Calculated properties

With r²SCAN+rVV10, we obtain for the band of the Hf-N stretch of NH2 bonded to Hf and N (one mode per cell) at the reacting site after the step O-HfCl3* + N2H4 → O-HfCl2(NHNH2)* + HCl (earlier: HfCl4 binds at O-H and loses Cl as HCl) on (101) surface of α-cristobalite SiO2 with 4.9 Q³ silanols/nm² (1.6 nm² surface cell) (remark: such values missed their lab check in r2SCAN+rVV10; the product may have lower forms; less sure, as it couples to atoms that were held) an ω_harm of 353 cm⁻¹ and a harmonic wavenumber with deuterium substituted for hydrogen of 332 cm⁻¹.